{"formula": "bare Cu(111) surface", "case": "reaction Ru(tmm)(CO)3 → Ru(tmm)(CO)2* + CO* (Ru(tmm)(CO)3 = tricarbonyl(trimethylenemethane)ruthenium) at a full inhibitor layer of 1-octanethiol (bound by OctSH → C8H17S* + ½ H2; 6.1 per nm²), surface cell area 1.48 nm²", "xc": "r2SCAN+rVV10", "remark": "not checked against measurements; a surface atom is drawn up, over an unknown barrier; an inhibitor lifts off the surface, over an unknown barrier; from a constrained structure, not a true saddle; includes a rearrangement of the surface; the inhibitors move aside, over an unknown barrier", "apparent activation energy relative to the separated reactants [eV]": 5.36, "activation barrier relative to the adsorbed state [eV]": 5.67, "increase in TS energy caused by the inhibitor, relative to the uninhibited surface, each at its best site [eV]": 6.11}
{"formula": "bare Ru(0001) surface", "case": "reaction Hf(MeCp)2Me(OMe) → Hf(MeCp)2(OMe)* + Me* (Hf(MeCp)2Me(OMe) = methoxo(methyl)bis(methylcyclopentadienyl)hafnium) at a full inhibitor layer of 3-hexyne (bound by hexyne → C6H9* + ½ H2; 3.2 per nm²), surface cell area 1.57 nm²", "xc": "rev-vdW-DF2//r2SCAN+rVV10", "remark": "not checked against measurements; an unconfirmed saddle", "apparent activation energy relative to the separated reactants [eV]": 1.89, "activation barrier relative to the adsorbed state [eV]": 2.53, "increase in TS energy caused by the inhibitor, relative to the uninhibited surface, each at its best site [eV]": 3.09}
{"formula": "bare W(110) surface", "case": "reaction HfCp(NMe2)3 → C11H22HfN3* + H* (by C-H scission; HfCp(NMe2)3 = (cyclopentadienyl)tris(dimethylamido)hafnium) at a full inhibitor layer of 2,2,6,6-tetramethyl-3,5-heptanedione (enol) (bound by Hthd → C11H19O2* + ½ H2; 1.3 per nm²), less one molecule per cell,, surface cell area 1.48 nm²", "xc": "optB88-vdW//r2SCAN+rVV10", "remark": "not checked against measurements", "apparent activation energy relative to the separated reactants [eV]": -1.81, "activation barrier relative to the adsorbed state [eV]": 0.46, "increase in TS energy caused by the inhibitor, relative to the uninhibited surface, each at its best site [eV]": 0.71, "reaction energy to the adsorbed products, relative to the separated reactants [eV]": -2.93}
{"formula": "α-cristobalite SiO2(101) with 4.9 single silanols per nm²", "case": "reaction O-Sn(NMe2)3* + OH → O-Sn(NMe2)2(NMeCH2)* + H2O (hydrogen abstraction by a radical; following O-H* + Sn(NMe2)4 → O-Sn(NMe2)3* + HNMe2; the grafted Sn is bonded to one O of the surface), 1.63 nm² cell", "xc": "HSE06-D3(BJ)//r2SCAN+rVV10", "remark": "not checked against measurements; depends on whether the radical takes a hydrogen bond", "TS energy vs. separated reactants [eV]": -1.24, "reverse activation energy from the adsorbed products [eV]": 0.43}
{"formula": "OH-terminated amorphous Al2O3 (7.2 OH nm⁻²)", "case": "reaction AlMe3 → AlMe2* + Me* (AlMe3 = trimethylaluminium) at a full inhibitor layer of aniline (bound by aniline + OH* → C6H6N* + H2O; 4.5 per nm²), less one molecule per cell,, surface cell area 1.11 nm²", "xc": "HSE06-D3(BJ)//r2SCAN+rVV10", "remark": "not checked against measurements; one patch of a glass that a learned potential made; the slab has a lower form", "apparent activation energy relative to the separated reactants [eV]": -0.57, "activation barrier relative to the adsorbed state [eV]": 0.42, "increase in TS energy caused by the inhibitor, relative to the uninhibited surface, each at its best site [eV]": 0.76, "reaction energy to the adsorbed products, relative to the separated reactants [eV]": -1.22}
{"formula": "Si3N4 (amorphous)", "case": "reaction Si-N + HF → Si-F + H-N of one molecule with one Si-N bond, one bond chosen for a low-lying TS, d(Si–N) = 1.66 Å, ∠Si–N–Si = 113° and 121° from this bond, 4 N on the attacked Si, 3 Si on the leaving N", "xc": "r2SCAN+rVV10", "remark": "barely checked against measurements; a learned potential made the glass; probably about 0.2 eV too low, to judge by coupled cluster on molecules; the attacked bond doesn't fully break", "ETS (vs. free gas + empty glass) [eV]": -0.34, "ΔE‡ relative to the molecule's lowest minimum beside the bond [eV]": 0.30}
{"formula": "amorphous HfO2 with 6.7 OH per nm²", "case": "reaction O-H* + Hf(MeCp)2Me(OMe) → O-Hf(MeCp)2Me* + MeOH (Hf(MeCp)2Me(OMe) = methoxo(methyl)bis(methylcyclopentadienyl)hafnium) at a full inhibitor layer of trimethoxy(propyl)silane (bound by Si(nPr)(OMe)3 + H* → SiC5H13O2* + CH4O; 2.5 per nm²), 1.19 nm² cell", "xc": "r2SCAN+rVV10", "remark": "not checked against measurements; a structure isn't fully relaxed; from a constrained structure, not a true saddle; one patch of a glass that a learned potential made", "apparent activation energy relative to the separated reactants [eV]": 3.79, "activation barrier relative to the adsorbed state [eV]": 4.62, "increase in TS energy caused by the inhibitor, relative to the uninhibited surface, each at its best site [eV]": 4.50}
{"formula": "bare Mo(110)", "case": "reaction Mo(NtBu)2(NMe2)2 → Mo(NtBu)(NMe2)2* + NtBu* (Mo(NtBu)2(NMe2)2 = bis(tert-butylimido)bis(dimethylamido)molybdenum) at a full inhibitor layer of butylphosphonic acid (bound by BuPO3H2 → PC4H10O3* + ½ H2; 5.9 per nm²), 1.54 nm² cell", "xc": "optB88-vdW//r2SCAN+rVV10", "remark": "not checked against measurements; a structure isn't fully relaxed; a surface atom is drawn up, over an unknown barrier; from a constrained structure, not a true saddle; its electronic state is in doubt", "apparent activation energy relative to the separated reactants [eV]": 6.76, "activation barrier relative to the adsorbed state [eV]": 7.60, "increase in TS energy caused by the inhibitor, relative to the uninhibited surface, each at its best site [eV]": 10.98}